Computed values

compound; space group; case; method; remark; result
MgHg2Te3; Cmc21; (100)-oriented surface, 6.9 Å thin film; HISS; doubtful: it includes the strain energy of another functional's geometry; surface energy per unit area 0.15 J/m²
Ta3Ni2; I4/mmm; -; OFR2; -; computed energy band gap 0.00 eV
SrAs; Immm; (100)-oriented surface, 13.7 Å thin film; HSE06; -; computed energy band gap 0.53 eV
NbPd3Au5; Imm2; -; r2SCAN; -; E_form -0.16 eV atom⁻¹
Mg3Pd4Sb; R-3m; bismuth-on-antimony substitution (BiSb), on 1 of 4 sublattice sites; r2SCAN+SOC; -; DOS near E_F (about ±0.4 eV) 0.296 states/eV per atom
YWN3; Pmc21; (010) surface, 5.9 Å film; HSE06; -; electron affinity 3.49 eV
Ni2AgSn; -; (100) slab, t_film ≈ 9 Å, surface ∥ parent {0001}_hex; HSE12; -; electron work function 4.68 eV
SrYAuSe3; P21/m; (010)-oriented surface, 8.2 Å thin film; HSE12; -; computed energy band gap 3.15 eV
SrHN; Cmcm; (110) surface, 12.0 Å film; HSE06; -; electron affinity 1.35 eV
Ti3NbC2N2; Pm; tungsten-on-niobium substitution (WNb) (next to 4 C and 2 N), on 1 of 4 sublattice sites; r2SCAN+SOC; -; DOS near E_F (about ±0.4 eV) 0.346 states/eV per atom
LaAg3Zn2; P6/mmm; neutral silver-on-zinc antisite (AgZn), supercell of 36 atoms; r2SCAN; -; DOS near E_F (about ±0.4 eV) 0.543 states/eV per atom
Mg2Cd2ZnTe5; Cm; antimony-on-tellurium substitution (SbTe) (site 1 of 5), on 1 of 15 sublattice sites; r2SCAN+D3(BJ)-ATM; doubtful: the moment doesn't fit the electron count, so bands are partly filled on this k-mesh; "computed largest energy gap near the Fermi level 1.340 eV; computed E_gap (HOMO-LUMO) 0.000 eV"
Ir3Rh5Co8; P3m1; copper-on-cobalt substitution (CuCo) (site 8 of 8), dopant: Cu, 12.5%; r2SCAN+rVV10; -; "DOS near E_F (about ±0.4 eV) 0.939 states/eV per atom; spin polarisation near the Fermi level -26.54 %; total spin magnetic moment of the cell 15.35 μB; highest spin moment of any atom 2.135 μB"
CaMgPt2Al2; P-3m1; (10-10)-oriented surface, 7.6 Å thin film; r2SCAN; -; DOS near E_F (about ±0.2 eV) 0.422 states/eV per atom
Sc2HfNiCu2Al3; Cm; neutral Al vacancy (site 2 of 2), 27-atom cell; r2SCAN; -; "average outward displacement of the defect's nearest neighbors -0.029 Å; maximum host-atom displacement Δr_max 0.321 Å"
CrCdO6I; P312; -; PBEsol; not the ground state; "DOS near E_F (about ±0.2 eV) 0.334 states/eV per atom; spin polarisation near the Fermi level 88.89 %; polycrystalline shear modulus in the Voigt-Reuss-Hill approximation 51.65 GPa; Hill Young's modulus E_H 136.0 GPa; elastic modulus C11 264.6 GPa; elastic modulus C12 126.3 GPa"
CoNi2; -; (0001) slab, ~12 Å thick ({111} of the parent cubic lattice), outermost Ni replaced by Pt; PBEsol; -; electron work function 5.30 eV
MgY3Ni8; Cm; neutral Y vacancy (next to 12 Ni and 4 Y), 36-atom cell; PBEsol; doubtful: it relaxed to a cell whose proportions differ from the given one's by over 8%; DOS near E_F (about ±0.4 eV) 0.872 states/eV per atom
LaZnC; C2/m; gallium-on-zinc substitution (GaZn), on 1 of 8 sublattice sites; HSE06; doubtful: it includes the strain energy of another functional's geometry; ΔE_sub -0.79 eV
NbCrPt6; P4/mmm; -; r2SCAN; -; "cell parameter a 3.948 Å; cell length c 7.862 Å"
MgIrO4; P21/c; (001) surface, 7.5 Å film; PBEsol; -; electron work function 5.78 eV
La5Lu3Si8O28; P1; -; PBEsol; -; static k value 12.7
In4Al4P5Sb3; Pm; neutral vacant aluminum site (VAl) (site 1 of 4), 64-atom cell, μ_i = μ_i(pure element); HSE06; doubtful: it includes the strain energy of another functional's geometry; formation energy 3.70 eV
HfTiN; C2/m; (001)-oriented surface, 9.7 Å thin film; HSE06; doubtful: it includes the strain energy of another functional's geometry; surface energy per unit area 1.92 J/m²